DFT results

r²SCAN gives silver substituted for copper at the (112)[1-10] symmetrical tilt grain boundary in theta-CuAl2 (substituting for Cu 1.5 Å from the boundary plane, one solute atom per 0.83 nm²) (remark: not checked against measurements) an energy of the segregated solute minus that of the solute on a substitutional site in bulk CuAl2 of -0.32 eV.
r²SCAN predicts that Ti substituting for Cu at the coincidence interface of Al-terminated θ-CuAl2(001) with Ti(0001) (one solute atom per 1.08 nm², matched at 3:15 surface cells, rotated by 15°, Ti strained by 0.1% and -3.6%) (remark: not checked against measurements; an idealized interface, with no sites tried inside the Ti; the partner has distorted; the host has moments that may be an artifact; the interface was relaxed in a higher electronic state; the solute relaxes over 1 Å off that site) has a segregation energy at the most stable site, relative to a substitutional site in bulk CuAl2 (negative = favorable segregation) of -1.32 eV.
RPBE predicts that P substituting for Al at the coincidence interface of Al-terminated θ-CuAl2(001) with Ta-terminated WC-type TaN(0001) (one solute atom per 1.08 nm², matched at 3:15 surface cells, rotated by 15°, TaN strained by 0.1% and -3.7%) (remark: not checked against measurements; an idealized interface, with no sites tried inside the TaN) has a segregation energy at the most stable site, relative to a substitutional site in bulk CuAl2 (negative = favorable segregation) of -0.72 eV.